Simulation summary

| Compound | Case | Functional | Remark | Result |
|---|---|---|---|---|
| gaseous MoCp2Br2 | name: dibromobis(cyclopentadienyl)molybdenum | ωB97M-V//ωB97X-D3(BJ) | - | change in the cation's energy on relaxing from the neutral's geometry -0.21 eV; change in the anion's energy on relaxing from the neutral's geometry (the anion is in loosely held pieces) -1.43 eV |
| gaseous GaHMe2 | name: hydridodimethylgallium | ωB97M-V//ωB97X-D3(BJ) | - | change in the cation's energy on relaxing from the neutral's geometry -0.94 eV |
| gaseous SbCl2(SMe) | name: dichloro(methanethiolato)antimony | ωB97M-V//ωB97X-D3(BJ) | - | change in the cation's energy on relaxing from the neutral's geometry -0.42 eV; change in the anion's energy on relaxing from the neutral's geometry -1.48 eV |
| gaseous SiMeBr2 | name: dibromo(methyl)silicon | ωB97M-V//ωB97X-D3(BJ) | - | change in the cation's energy on relaxing from the neutral's geometry -1.12 eV; change in the anion's energy on relaxing from the neutral's geometry -0.91 eV |
| gaseous Rh(NH2)2 | name: diamidorhodium | ωB97M-V//ωB97X-D3(BJ) | a ground state's spin is unsure; spin-contaminated | change in the cation's energy on relaxing from the neutral's geometry -0.21 eV |
| gaseous HfCl3(NCO) | name: trichloro(isocyanato)hafnium | ωB97M-V//ωB97X-D3(BJ) | - | change in the cation's energy on relaxing from the neutral's geometry -0.40 eV; change in the anion's energy on relaxing from the neutral's geometry -0.65 eV |
| gaseous BCl2I | name: dichloroiodoborane | ωB97M-V//ωB97X-D3(BJ) | - | change in the cation's energy on relaxing from the neutral's geometry -0.19 eV; change in the anion's energy on relaxing from the neutral's geometry -0.49 eV |
| gaseous InF3 | name: indium trifluoride | ωB97M-V//ωB97X-D3(BJ) | - | change in the cation's energy on relaxing from the neutral's geometry -1.14 eV; change in the anion's energy on relaxing from the neutral's geometry -1.09 eV |
| gaseous RuMeCl3 | name: trichloro(methyl)ruthenium | ωB97M-V//ωB97X-D3(BJ) | a ground state's spin is unsure | change in the cation's energy on relaxing from the neutral's geometry -0.12 eV; change in the anion's energy on relaxing from the neutral's geometry -0.80 eV |
| gaseous CrO2(OH) | name: hydroxodioxochromium | ωB97M-V//ωB97X-D3(BJ) | - | change in the cation's energy on relaxing from the neutral's geometry -0.39 eV |
| gaseous Co(OH) | name: hydroxocobalt | ωB97M-V//ωB97X-D3(BJ) | spin-contaminated; not a one-electron transition, so may not be a spectrum's first strong band | change in the cation's energy on relaxing from the neutral's geometry -0.08 eV |
| gaseous SnMe2I2 | name: diiododimethyltin | ωB97M-V//ωB97X-D3(BJ) | - | change in the cation's energy on relaxing from the neutral's geometry (the cation is rearranged) -0.72 eV |
| gaseous IrH2Cl2 | name: dichlorodihydridoiridium | ωB97M-V//ωB97X-D3(BJ) | - | change in the cation's energy on relaxing from the neutral's geometry -0.21 eV; change in the anion's energy on relaxing from the neutral's geometry -0.23 eV |
| gaseous AlMe3(NH3) | name: amminetrimethylaluminium | ωB97M-V//ωB97X-D3(BJ) | - | change in the cation's energy on relaxing from the neutral's geometry -0.95 eV |
| gaseous Mo(CO)2(PF3) | name: dicarbonyl(trifluorophosphine)molybdenum | ωB97M-V//ωB97X-D3(BJ) | - | change in the cation's energy on relaxing from the neutral's geometry -0.43 eV; change in the anion's energy on relaxing from the neutral's geometry -0.08 eV |
| gaseous Al(NEtMe)3 | name: tris(ethylmethylamido)aluminium | ωB97M-V//ωB97X-D3(BJ) | - | change in the cation's energy on relaxing from the neutral's geometry -0.45 eV |
| gaseous LuF2 | name: lutetium difluoride | ωB97M-V//ωB97X-D3(BJ) | - | change in the cation's energy on relaxing from the neutral's geometry -0.09 eV; change in the anion's energy on relaxing from the neutral's geometry -0.06 eV |
| gaseous Zn(NHMe)2 | name: bis(methylamido)zinc | ωB97M-V//ωB97X-D3(BJ) | - | change in the cation's energy on relaxing from the neutral's geometry -0.27 eV |
| gaseous Ni(CO)3 | name: tricarbonylnickel | ωB97M-V//ωB97X-D3(BJ) | - | change in the cation's energy on relaxing from the neutral's geometry -0.64 eV; change in the anion's energy on relaxing from the neutral's geometry -0.15 eV |
| gaseous SCl | name: sulfur monochloride | ωB97M-V//ωB97X-D3(BJ) | - | change in the cation's energy on relaxing from the neutral's geometry -0.12 eV; change in the anion's energy on relaxing from the neutral's geometry -0.16 eV |
| gaseous TaF(NH2) | name: amidofluorotantalum | ωB97M-V//ωB97X-D3(BJ) | a ground state's spin is unsure | change in the cation's energy on relaxing from the neutral's geometry -0.25 eV; change in the anion's energy on relaxing from the neutral's geometry -0.11 eV |
| gaseous SnCl2(OMe2) | name: dichloro(dimethyl ether)tin | ωB97M-V//ωB97X-D3(BJ) | - | change in the cation's energy on relaxing from the neutral's geometry -0.53 eV |
| gaseous SnH | name: tin monohydride | ωB97M-V//ωB97X-D3(BJ) | - | change in the cation's energy on relaxing from the neutral's geometry 0.00 eV; change in the anion's energy on relaxing from the neutral's geometry -0.01 eV |
| gaseous PbCl | name: lead monochloride | ωB97M-V//ωB97X-D3(BJ) | - | change in the cation's energy on relaxing from the neutral's geometry -0.08 eV; change in the anion's energy on relaxing from the neutral's geometry -0.13 eV |
| gaseous NbFCl3 | name: trichlorofluoroniobium | ωB97M-V//ωB97X-D3(BJ) | - | change in the cation's energy on relaxing from the neutral's geometry -0.37 eV; change in the anion's energy on relaxing from the neutral's geometry -0.52 eV |
| gaseous ZrFCl2 | name: dichlorofluorozirconium | ωB97M-V//ωB97X-D3(BJ) | - | change in the cation's energy on relaxing from the neutral's geometry -0.24 eV |
| gaseous SnEt | name: ethyltin | ωB97M-V//ωB97X-D3(BJ) | - | change in the cation's energy on relaxing from the neutral's geometry -0.04 eV; change in the anion's energy on relaxing from the neutral's geometry -0.04 eV |
| gaseous Si(NEt2)2 | name: bis(diethylamido)silicon | ωB97M-V//ωB97X-D3(BJ) | - | change in the cation's energy on relaxing from the neutral's geometry -0.33 eV |
| gaseous SnClBr | name: bromochlorotin | ωB97M-V//ωB97X-D3(BJ) | - | change in the cation's energy on relaxing from the neutral's geometry -0.23 eV; change in the anion's energy on relaxing from the neutral's geometry -0.22 eV |
| gaseous CHFBrI | name: bromofluoroiodomethane | ωB97M-V//ωB97X-D3(BJ) | - | change in the cation's energy on relaxing from the neutral's geometry (the cation is rearranged) -0.29 eV; change in the anion's energy on relaxing from the neutral's geometry (the anion is in loosely held pieces) -1.25 eV |
| gaseous MoFCl5 | name: pentachlorofluoromolybdenum | ωB97M-V//ωB97X-D3(BJ) | - | change in the cation's energy on relaxing from the neutral's geometry -1.20 eV; change in the anion's energy on relaxing from the neutral's geometry -0.26 eV |
| gaseous IrOBr | name: bromooxoiridium | ωB97M-V//ωB97X-D3(BJ) | - | change in the cation's energy on relaxing from the neutral's geometry -0.10 eV |